DFT results

bare Al(111) surface, ordered monolayer of the phosphonic acid C11H25O3P (R-PO(OH)2 → RPO3H* + ½ H2, R = undecyl)
functional: r²SCAN+rVV10 on rev-vdW-DF2 geometries
remark: this kind of calculation missed its lab check
coverage Γ of lowest E per molecule (tested at 3.63, 4.15 and 4.84): 4.84 molecules/nm²

bare Pd(111) surface, ordered monolayer of the phosphonic acid C10H6F17O3P (R-PO(OH)2 → RPO3H* + ½ H2, R = 1H,1H,2H,2H-perfluorodecyl)
functional: BEEF-vdW on rev-vdW-DF2 geometries
remark: this kind of calculation missed its lab check; r2SCAN+rVV10's magnetism here may be an artefact; at one density or more, without spin, though the layer may be magnetic
coverage Γ of lowest E per molecule (tested at 2.54, 3.05 and 3.81): 3.05 molecules/nm²

uncoated rutile-phase TiO2(110), ordered monolayer of the alcohol C8H18O (R-OH → RO* + H*, R = octyl, H* on a surface anion)
functional: rev-vdW-DF2
remark: this kind of calculation missed its lab check; sensitive to the slab's thickness; at one density or more, protons moved, so the layer isn't quite the equation's product
coverage Γ of lowest E per molecule (tested at 2.61, 3.49 and 5.23): 3.49 molecules/nm²

clean RuAl(110), ordered monolayer of the phosphonic acid C12H11O3P (R-PO(OH)2 → RPO3H* + ½ H2, R = biphenyl-4-yl)
functional: r²SCAN+rVV10 on rev-vdW-DF2 geometries
remark: this kind of calculation missed its lab check; r2SCAN+rVV10's magnetism here may be an artefact
coverage Γ with the lowest energy per adsorbed molecule (3.19 or 3.99): 3.19 molecules/nm²

bare Ta(110) surface, ordered monolayer of the carboxylic acid C3H6O2 (R-COOH → RCOO* + ½ H2, R = ethyl)
functional: r²SCAN+rVV10 on rev-vdW-DF2 geometries
remark: this kind of calculation missed its lab check; at one density or more, a carboxylate has bent over, and binds through its carbon too
coverage Γ of lowest E per molecule (tested at 3.72, 4.35 and 5.21): 3.72 molecules/nm²

bare w-ZnO(10-10), ordered monolayer of the thiol C12H23F3S (R-SH → RS* + H*, R = 12,12,12-trifluorododecyl, H* on a surface anion)
functional: r²SCAN+rVV10 on rev-vdW-DF2 geometries
remark: this kind of calculation missed its lab check
coverage Γ of lowest E per molecule (tested at 2.39, 2.98 and 3.98): 2.98 molecules/nm²

bare Rh(111) surface, ordered monolayer of the phosphonic acid C12H27O3P (R-PO(OH)2 → RPO3* + H2, R = dodecyl)
functional: optB88-vdW on rev-vdW-DF2 geometries
remark: this kind of calculation missed its lab check
coverage Γ of lowest E per molecule (tested at 3.22, 4.02 and 4.6): 4.02 molecules/nm²

α-Al2O3(0001) hydroxylated to 15.3 bridge-bonded OH per nm², ordered monolayer of the aminosilane C15H33NSi (O-H* + R-SiMe2(NMe2) → O-SiMe2R* + HNMe2, R = undec-10-enyl)
functional: r²SCAN+rVV10 on rev-vdW-DF2 geometries
remark: this kind of calculation missed its lab check
coverage Γ of lowest E per molecule (tested at 2.04, 2.56 and 3.41): 2.04 molecules/nm²

bare TiN(100), ordered monolayer of the alkyne C8H6 (R-C≡CH → RCC* + ½ H2, R = phenyl)
functional: r²SCAN+rVV10 on rev-vdW-DF2 geometries
remark: this kind of calculation missed its lab check
coverage Γ of lowest E per molecule (tested at 3.2, 3.74 and 4.48): 3.20 molecules/nm²

clean NiAl(110), ordered monolayer of the carboxylic acid C9H18O2 (R-COOH → RCOO* + ½ H2, R = octyl)
functional: r²SCAN+rVV10 on rev-vdW-DF2 geometries
remark: this kind of calculation missed its lab check
coverage Γ with the lowest energy per adsorbed molecule (3.46 or 4.33): 4.33 molecules/nm²